near-interface oxygen vacancy in a-SiO<sub>2</sub>/a-InGaZnO<sub>4</sub>, structural model 2, d = 4.4 Å from interface 1 into a-SiO<sub>2</sub>, local coordination 2 × Si by TASK (remark: one site in one model; a metastable level in HSE06; the same calculation in HSE06 missed its lab check) => +1/0 trap level above the valence band edge of amorphous InGaZnO<sub>4</sub> 1.04 eV